First-principles data

| Crystal | Symmetry | Case | Method | Remark | Result | lab value |
|---|---|---|---|---|---|---|
| Ba3Se2Te | P-3m1 | - | PBEsol | - | heat of formation -2.0 eV/atom | - |
| monoclinic ScMo₅ | #12 | - | r2SCAN | - | length of lattice vector a 10.16 angstrom; lattice parameter b 3.178 angstrom; lattice parameter c 6.366 angstrom; mass per unit volume 8.942 g/cm3; mean nearest-neighbour (NN) spacing 2.709 angstrom; ∠(a, c) of the conventional cell 108.5 deg | - |
| wurtz-stannite Ag₂ZnSiS₄ | - | - | PBEsol+D3 | - | lowest ω_opt(Γ) (< 0 if imaginary) 19.46 cm-1 | - |
| monoclinic NaAuS₃ | #15 | - | HSE06 | - | computed smallest valence-to-conduction band gap at the same k-point 2.788 eV | - |
| monoclinic Na₂ZnGeS₃Te | #8 | lattice fixed to that of Ag₂ZnGeS₃Te | SevenNet-0 (machine-learned potential) | - | lowest ω_opt(Γ) (< 0 if imaginary) 21.41 cm-1 | - |
| tetragonal MnFe₇N₂ | #139 | - | r2SCAN | - | net spin moment 2.3 μB/atom | - |
| Hf2Ge | I4/mcm | -3% biaxial strain in the (001) plane | r2SCAN | - | volume 18 Å^3/atom | - |
| tetragonal magnesium chromate (MgCrO₄) | #141 | - | LDA | - | directionally averaged hole effective mass (harmonic mean) 3.479 m_e | - |
| cubic Ti₆InGaN₂ | #225 | - | r2SCAN | - | heat of formation -1.0 eV/atom | - |
| orthorhombic VAu | #51 | - | HSE06 | - | lowest ω_opt(Γ) (< 0 if imaginary) 64.92 cm-1 | - |
| Co2InGe2 | P-3m1 | - | r2SCAN | - | volume 15 Å^3/atom | - |
| NiAl5 | P-3m1 | - | PBEsol | - | density of electronic states g(E) within roughly 0.2 eV on either side of the Fermi level 0.395 states/eV per atom | - |
| Sn2PtS3Se3 | Cm | at 1 GPa | r2SCAN+rVV10 | - | volume 22 Å^3/atom | - |
| zinc-blende gallium nitride | - | at 12 GPa | DSH | - | computed smallest valence-to-conduction band gap at the same k-point 3.840 eV | GaN (sphalerite, F-43m) at ambient pressure: band gap 3.27 eV |
| tetragonal Zr₂MoPd | #123 | - | vdW-DF3-opt1 | - | volume 18 Å^3/atom | - |
| monoclinic AlSeF | #12 | - | HSE06+D3(BJ) | without LO-TO splitting | ω_max(Γ) 704 cm-1 | - |